Computed values

## Mn₂AsPS₆, nanosheet
DFT-r2SCAN results
remark: doubtful
vacuum work function: 4.82 eV

## hexagonal tungsten bronze-type aluminum fluoride, Ge_{Al} (site 1 of 2), 1 in 6
DFT-PBEsol results
cell parameter a: 7.056 Å
unit cell dimension b: 12.17 Å
c: 7.221 Å
mean distance between the dopant and its 6 nearest neighbours: 1.969 Å
relative change in mean atomic volume: 3.003 %